[PBE+D3(BJ)] 2H-WSSe (space group P63mc, no. 186): directionally averaged hole effective mass (harmonic mean) = 0.707 m₀
[DFT (LDA)] LiYO2 (lithium yttrium oxide) (space group I41/amd, no. 141), using the LiInO2 cell parameters (remark: doubtful): directionally averaged hole effective mass (harmonic mean) = 0.760 m₀
[DFT-PBE] La2ScAlO6 (space group I4/m): directionally averaged hole effective mass (harmonic mean) = 0.989 m₀
[DFT-PBEsol] Ga3AlO6 (space group Cm), +0.75% uniaxial strain along [001]: directionally averaged hole effective mass (harmonic mean) = 3.594 m₀
[DFT-PBE] AgLiTaNbO6 (space group R3, no. 146), under uniaxial strain of -1% in the [0001] direction (remark: doubtful): directionally averaged hole effective mass (harmonic mean) = 1.886 m₀
[DFT-PBE] ordered Mg0.5Zn0.5O (space group P3m1, no. 156): directionally averaged hole effective mass (harmonic mean) = 0.890 m₀
[PBEsol+D3(BJ)] ordered BiSbSe1.5S0.5Te (space group Cm, no. 8) (remark: doubtful): directionally averaged hole effective mass (harmonic mean) = 0.145 m₀
[PBE+U] thortveitite-type Zn2V2O7, +3% (010) biaxial strain, out-of-plane dimension fixed (remark: doubtful): directionally averaged hole effective mass (harmonic mean) = 1.529 m₀
[LDA+U] LiBaBiTeO6 (space group F-43m) (remark: doubtful): directionally averaged hole effective mass (harmonic mean) = 1.302 m₀
[DFT-r2SCAN] Pb7GeO8 (space group Cm), on the lattice of Sn7GeO8 (remark: doubtful): directionally averaged hole effective mass (harmonic mean) = 3.611 m₀
[DFT-PBE] KLaHf2O6 (potassium lanthanum hafnium oxide) (space group P4/mmm, no. 123) (remark: doubtful): directionally averaged hole effective mass (harmonic mean) = 1.570 m₀
[DFT-PBE] ordered Sn0.5Si0.5O2 (space group I41md, no. 109), under uniaxial strain of +0.5% in the [001] direction: directionally averaged hole effective mass (harmonic mean) = 1.452 m₀, ΔE vs. the undeformed cell = 0.332 meV/atom, tension-positive uniaxial stress = 2.135 GPa
[DFT-PBEsol] MgCdSn2O6 (space group R3), +0.75% biaxial strain in the (10-10) plane: directionally averaged hole effective mass (harmonic mean) = 2.169 m₀, ΔE vs. the undeformed cell = 0.810 meV/atom, mean biaxial stress (tension positive) = 1.673 GPa
[DFT-PBEsol] Cs2RbAsBr6 (space group Fm-3m, no. 225): directionally averaged hole effective mass (harmonic mean) = 0.981 m₀
[optB88-vdW] ordered W0.5Mo0.5SeTe (space group P3m1, no. 156): directionally averaged hole effective mass (harmonic mean) = 1.068 m₀
[SCAN] MgSn3O4 (magnesium tin oxide) (space group P4mm, no. 99): directionally averaged hole effective mass (harmonic mean) = 0.918 m₀
[DFT-PBEsol] ordered Sn0.5Si0.5C (space group P63mc, no. 186), under uniaxial strain of +0.75% in the [11-20] direction: directionally averaged hole effective mass (harmonic mean) = 0.501 m₀, ΔE vs. the undeformed cell = 0.625 meV/atom, tension-positive uniaxial stress = 2.222 GPa
[DFT-PBE] ordered In0.5Ga0.5P0.625As0.375 (space group Cm, no. 8), under uniaxial strain of +1.6% in the [010] direction (remark: doubtful: the gap is so narrow that the bands may be inverted): directionally averaged hole effective mass (harmonic mean) = 0.057 m₀
[DFT-PBE] GeSiO4 (space group P-3m1): directionally averaged hole effective mass (harmonic mean) = 1.967 m₀
[DFT-PBEsol] rhombohedral perovskite RbGeI3, +3% (10-10) biaxial strain, out-of-plane dimension fixed (remark: doubtful: the k-mesh, or the interpolation on it, may be too coarse): directionally averaged hole effective mass (harmonic mean) = 0.092 m₀, ΔE vs. the undeformed cell = 6.221 meV/atom
[DFT-r2SCAN] alpha-ZrNCl (space group Pmmn, no. 59) (remark: doubtful): directionally averaged hole effective mass (harmonic mean) = 0.692 m₀
[DFT-PBE] Ga2Al5P2As5 (space group R3m, no. 160), under uniaxial strain of -1.5% in the [1-100] direction: directionally averaged hole effective mass (harmonic mean) = 0.214 m₀, ΔE vs. the undeformed cell = 1.812 meV/atom, tension-positive uniaxial stress = -1.663 GPa
[DFT-r2SCAN] K2TaNbO6 (space group R3m), +2.25% biaxial strain in the (0001) plane, other dimensions held (remark: doubtful): directionally averaged hole effective mass (harmonic mean) = 1.695 m₀
[DFT-PBEsol] MgCdZn4O6 (magnesium cadmium zinc oxide) (space group Cm, no. 8): directionally averaged hole effective mass (harmonic mean) = 0.504 m₀, polycrystalline shear modulus in the Voigt-Reuss-Hill approximation = 35.41 GPa, isotropic Young's modulus in the Voigt–Reuss–Hill (VRH) scheme = 97.49 GPa
[mBJ] ordered ZrGe0.5Si0.5O4 (space group Cmm2, no. 35): directionally averaged hole effective mass (harmonic mean) = 2.529 m₀
[vdW-DF-C09] PbCdSSe (space group R3m, no. 160): directionally averaged hole effective mass (harmonic mean) = 0.430 m₀
[PW91] ordered AlP0.5As0.5 (space group Cm, no. 8): directionally averaged hole effective mass (harmonic mean) = 0.293 m₀
[DFT-r2SCAN] Y3NTe3 (space group P-62m, no. 189): directionally averaged hole effective mass (harmonic mean) = 1.764 m₀
[PBE+D3(BJ)] LiOH (space group P4/nmm, no. 129), -1% (001) biaxial strain: directionally averaged hole effective mass (harmonic mean) = 1.771 m₀, ΔE vs. the undeformed cell = 0.611 meV/atom, mean biaxial stress (tension positive) = -0.821 GPa
[PBE+D3(BJ)] Cs3GaP2 (cesium gallium phosphide) (space group C2/c, no. 15) (remark: doubtful): directionally averaged hole effective mass (harmonic mean) = 2.088 m₀
[DFT-PBE] ScSi2NbO8 (space group I-4m2, no. 119): directionally averaged hole effective mass (harmonic mean) = 2.562 m₀
[DFT-PBEsol] YScAlN3 (yttrium scandium aluminum nitride) (space group P3m1, no. 156) (remark: doubtful: the gap is so narrow that the bands may be inverted): directionally averaged hole effective mass (harmonic mean) = 0.427 m₀